DFT results

Within r2SCAN, an O atom (bonded to 1 Ga and 3 Zn; 3.80 Å from the defect) at an O vacancy holding two H (charge 0; as two H on metals; the missing O was bonded to 1 In, 1 Ga and 1 Zn; nearest metals Zn at 2.6 Å, In at 2.6 Å, Ga at 2.7 Å, Zn at 2.9 Å and Zn at 3.2 Å) in amorphous InGaZnO4 of low density (5.53 g/cm³) (remark: not checked against measurements; a learned potential made the glass; with the core hole its sign may differ) is found to have an O 1s binding energy shift without final-state effects, relative to the O average in the defect-free film of 0.88 eV and a change in the atom's initial-state O 1s binding energy on introducing the defect of 0.36 eV.